formula  space group  case  functional  remark  substitutional energy [eV]
tetragonal molybdenum boride (Mo₃B₂)  P4/mbm  Ga_Mo defect (6-fold site), site fraction 1/18  r2SCAN meta-GGA  -  2.26
stannite-type Cu₂CdSnTe₄  -  Ag_Cu defect, site fraction 1/8  PET-OMat-S (machine-learned potential)  -  0.00
orthorhombic beryllium zinc oxide (BeZn₃O₄)  Pmn2₁  Ag_Zn defect (site 1 of 2), site fraction 1/12  r2SCAN meta-GGA  -  3.98
In2MnTeO8  Cmmm  Pb substituting for In, 1 in 4  HSE06 hybrid DFT  doubtful: it includes the strain energy of another functional's geometry  2.56
Ti5Nb3C2N6  Pm  Sn substituting for Nb (next to 1 C and 5 N), 1 in 6  BEEF-vdW  doubtful: it includes the strain energy of another functional's geometry  5.37
orthorhombic Pt₂Al intermetallic  Pnma  Sn_Al defect, site fraction 1/8  HSE06 hybrid DFT  -  1.70
hexagonal lanthanum scandium germanide (La₃Sc₂Ge₃)  P6₃/mcm  Hf_Sc defect, site fraction 1/8  r2SCAN meta-GGA  -  0.82
Ti₂GaC MAX phase  P6₃/mmc  Sn_Ga defect, site fraction 1/8  PET-OMAD-S (machine-learned potential)  -  -0.16
trigonal lithium barium tantalum oxide (LiBa₃Ta₂O₉)  P3̄m1  Ru_Ta defect, site fraction 1/6  r2SCAN+SOC  doubtful: it includes the strain energy of another functional's geometry  5.60
monoclinic ScHf₂Zn₉ intermetallic  C2/m  Ga_Zn defect (site 2 of 3), site fraction 1/27  N12  doubtful: it includes the strain energy of another functional's geometry  -0.31
tetragonal ruthenium niobium oxide (RuNbO₄)  P4̄2₁m  Se_O defect (next to 1 Nb and 2 Ru), site fraction 1/16  r2SCAN meta-GGA  -  4.20
YCo2Ga2  Cmme  Ti substituting for Y, 1 in 6  HSE06 hybrid DFT  -  1.70